Simulation summary

| formula | case | functional | remark | effective correlation energy U_eff [eV] |
|---|---|---|---|---|
| O interstitial in amorphous InGaZnO4 | at a site where it rests at charge 0 as a peroxide ion, with O bonded to Ga at 2.05 Å, and O bonded to In at 2.15 Å, In at 2.21 Å, In at 2.65 Å | DFT-HSE06 | a learned potential made the glass; not checked against measurements, and a related check on crystals missed; a single hole may be bound too weakly; one site in one model | -0.59 |